We ran ωB97M(2) with measured sublimation enthalpies on the reaction MoCp(CO)2(NO)(g) + 6 O2(g) → Mo(s) + 7 CO2(g) + 5/2 H2(g) + NO(g) (remark: the same calculation in ωB97M-V missed its lab check) and found that its ΔH_298K for the reaction is -24.60 eV.

We ran CCSD(T) with measured sublimation enthalpies on the reaction Ir(acac)(CO)2(g) + 3 H2O(g) → Ir(s) + 7 CO(g) + 13/2 H2(g) (acac: acetylacetonate) and found that its ΔH_298K for the reaction is 6.46 eV.

We ran ωB97M(2) with measured sublimation enthalpies on the reaction 1/2 [RuF5]2(g) + 5/2 HCOOH(g) → Ru(s) + 5/2 CO2(g) + 5 HF(g) (remark: the same calculation in ωB97M-V missed its lab check) and found that its ΔH_298K for the reaction is -4.88 eV.

When the reaction RhCp(CO)2(g) + 5 (CH3)2NNH2(g) → Rh(s) + 5 CH3NCH2(g) + 5 HCN(g) + 2 CO(g) + 15/2 H2(g) is calculated with CCSD(T) with measured sublimation enthalpies, the ΔH_298K for the reaction is 6.00 eV.